[r²SCAN] amorphous InGaZnO4 cooled from the melt at 3 K/ps, O atom (bonded to 2 In, 1 Ga and 1 Zn; 2.80 Å from the defect) at interstitial H (charge -1; as H on metal; nearest metals Zn at 1.6 Å, Ga at 2.0 Å, Zn at 2.2 Å, Zn at 2.8 Å and Ga at 2.9 Å) (remark: such values missed their lab check; a learned potential made the glass; usually not the lowest form at this charge): oxygen-17 quadrupolar coupling C_Q = -2.28 MHz, η (EFG) = 0.85